First-principles data

## CaPbTe2 (P4/mmm)
vdW-DF3-opt2 results
mean electron effective mass: 0.13 electron masses

## CuPtRh2 (I4/mmm), on the lattice of IrRh2Pt
GGA-PBEsol results
resistivity times mean free path, ρλ (in the basal plane): 8.292 10⁻¹⁶ Ω m²
resistivity times mean free path, ρλ (along c): 14.94 10⁻¹⁶ Ω m²

## AlPt3Zn2 (Cmmm)
GGA-PBEsol results
density of states within about 0.2 eV of the Fermi level: 0.272 states/eV per atom

## Ta5Mo (P4/mmm)
vdW-DF2 results
remark: without LO-TO splitting
highest zone-center phonon frequency: 191 cm⁻¹

## Re2CoZn (P4mm)
HSEsol results
lowest optical phonon at the zone centre (negative if imaginary): 135.9 cm⁻¹

## K2Pb2S3 (C2/m)
GGA-PBEsol results
remark: without LO-TO splitting
highest zone-center phonon frequency: 250 cm⁻¹

## MgSe (P42/mnm), at 1.5 GPa
r2SCAN0 results
calculated smallest direct gap: 4.782 eV
measured: MgSe (zincblende, F-43m) at ambient pressure: band gap 4.0 eV

## post-perovskite magnesium metasilicate, +1.12% shear strain between [010] and [100]
HISS results
lowest optical phonon at the zone centre (negative if imaginary): 210.5 cm⁻¹